{"formula": "CdAlGeN3", "sg": "P21", "xc": "LMBJ", "electron effective mass [mₑ]": 0.28}
{"formula": "triclinic Mg₄AlGa₃As₄O₄", "sg": "P1", "xc": "DFT (PBEsol)", "electron effective mass [mₑ]": 0.16}
{"formula": "monoclinic AlYO₃", "sg": "P2₁/m", "xc": "r²SCAN+D3(BJ)", "electron effective mass [mₑ]": 0.50}
{"formula": "trigonal NaLiMgTe₂", "sg": "P3m1", "xc": "DFT (PBEsol)", "electron effective mass [mₑ]": 0.18}
{"formula": "triclinic GaBiSSe₃", "sg": "P1", "xc": "DFT (r2SCAN)", "electron effective mass [mₑ]": 0.38}
{"formula": "rhombohedral CsTlZrBr₆", "sg": "R3", "xc": "rVV10", "electron effective mass [mₑ]": 1.71}
{"formula": "rhombohedral BaSrNBr", "sg": "R3m", "xc": "LAK", "electron effective mass [mₑ]": 0.70}
{"formula": "rhombohedral CdAl₄As₄Te", "sg": "R3m", "xc": "DFT (LDA)", "remark": "doubtful", "electron effective mass [mₑ]": 0.35}
{"formula": "tetragonal AgCd₂GaSe₄", "sg": "I4̄2m", "xc": "r²SCAN+D3(BJ)-ATM", "electron effective mass [mₑ]": 0.10}
{"formula": "rhombohedral YCd₂PO₆", "sg": "R3̄", "xc": "MGGAC", "electron effective mass [mₑ]": 0.35}
{"formula": "orthorhombic Ga₂Al₂N₃P", "sg": "Cmm2", "xc": "optB86b-vdW", "remark": "doubtful: the gap is so narrow that the bands may be inverted", "electron effective mass [mₑ]": 0.27}
{"formula": "orthorhombic Na₂PbGeTe₂Se₂", "sg": "Fmm2", "xc": "DFT (LDA)", "electron effective mass [mₑ]": 0.45}
{"formula": "triclinic Ca₂Bi₂O₇", "sg": "P1̄", "xc": "r²SCAN+rVV10", "electron effective mass [mₑ]": 0.34}
{"formula": "monoclinic Cd₂Hg₂ZnTe₅", "sg": "Cm", "xc": "DFT (r2SCAN)", "electron effective mass [mₑ]": 0.05}
{"formula": "tetragonal Rb₂SO₂F₄", "sg": "I4/mmm", "xc": "r²SCAN+D3(BJ)", "electron effective mass [mₑ]": 0.80}
{"formula": "rhombohedral Bi₄S₃SeTe₂", "sg": "R3m", "xc": "rVV10", "electron effective mass [mₑ]": 0.27}